{"compound": "ScCdInO₄", "space_group": "R3m, no. 160", "system": "under biaxial strain of +0.8% in the (0001) plane", "method": "DFT-PBEsol", "relative change in the (0001) interplanar spacing [%]": -0.666}
{"compound": "Mg₂Zn₃O₅", "space_group": "R3m, no. 160", "system": "under biaxial strain of -2% in the (101̄0) plane", "method": "DFT-PBEsol", "strain energy per atom [meV atom⁻¹]": 5.850, "average in-plane stress (σxx + σyy)/2 (tensile > 0) [GPa]": -3.759}